Calculated properties

GeSi7 in P-43m, (211) surface by r2SCAN => surface energy 1.54 J/m2
Lu$_8$Ge$_3$RuO$_{20}$ (10-2) surface in #1 by r2SCAN => surface energy 1.05 J/m2
Pd$_3$Se$_2$ (10-11) surface in #155 by r2SCAN (remark: on (10−11), next to Pd) => barrier to splitting gaseous CH4 in r2SCAN 1.45 eV, barrier to splitting adsorbed CH4 in r2SCAN 1.55 eV, transition-state energy for splitting CH4 in r2SCAN 1.45 eV, energy of CH4's fragments side by side in r2SCAN 1.14 eV
Li$_{10}$Ca$_4$CdSi$_5$S$_{20}$ in #23 by r2SCAN+rVV10 => volume 19.0 Å³/atom